First-principles data

Crystal, System, Theory, Remark, "E_onset (O K-edge, σ = 0.25 Mb) [eV]", Spectral centroid Ec of the oxygen K-edge absorption in the range 528 to 548 eV [eV], Oxygen K-edge absorption peak energy (1st of 2 peaks) [eV], Energy of the 2nd of 2 maxima in the oxygen K-edge X-ray absorption spectrum [eV]
amorphous InGaZnO4 generated with a cooling rate of 270 K/ps, "O atom (neighbours Ga at 1.82 Å (which has 5 O), Ga at 1.85 Å (4 O), In at 2.30 Å (6 O), In at 2.62 Å (6 O)), defect-free, quenched sample 2, 1 eV broadening, energy scale calibrated to ZnO's measured peak", r2SCAN with a full core hole, such values missed their lab check; a learned potential made the glass, 532.69, 538.56, 534.5, 536.8